SnCuO₂, 2D sheet / DFT-PBEsol / work function 4.87 eV
Li2TaNbO6 (R3) / vdW-DF-cx (remark: doubtful) / CBM effective mass 1.21 m₀
WPF (P-6m2) / DFT-PBEsol / density of states within about 0.2 eV of the Fermi energy 0.909 states/eV per atom
MgGaTe₂I (P2/m, #10) / DFT-PBE (remark: doubtful) / density of states within about 0.2 eV of the Fermi energy 0.125 states/eV per atom